DFT results

With r2SCAN+D3(BJ), we obtain for LaSrNO (R3m) a highest zone-centre vibration of the computed cell of 475.2 cm⁻¹.
Calculations on Al2GaScN4 (Cm) (-2% [001] uniaxial strain) with GGA-PBEsol yield an energy relative to the unstrained cell of 3.085 meV/atom and a uniaxial stress, positive in tension of -4.070 GPa.
With r2SCAN+D3(BJ), we obtain for Y4S3O4 (Amm2) a static dielectric constant of 16.1.
Calculations on Zn3HgS2Se2 (P3m1) with PET-OMAD-S (machine-learned potential) yield a bulk modulus of 64 GPa.
With mBEEF, we obtain for CuAgCaSi2 (F222) a density of states within about 0.4 eV of the Fermi level of 0.303 states/eV per atom.
Calculations on Ni2PdCo2 (C2/m) with SevenNet-0 (machine-learned potential) yield a shear modulus (Hill average) of 59.59 GPa, a Young's modulus (Hill average) of 163.1 GPa, a Poisson's ratio (Hill average) of 0.368, a longitudinal speed of sound in a polycrystal of 5.464 km/s, a transverse speed of sound in a polycrystal of 2.497 km/s and an elastic Debye temperature of 367.3 K.
Calculations on ScGdO2 (R-3m) (12 GPa) with optB86b-vdW+U yield a largest spin moment on one atom of 6.840 μB.
Calculations on ordered Si0.5Sn0.5 (P6_3mc) with r2SCANh yield a calculated smallest direct gap of 1.126 eV.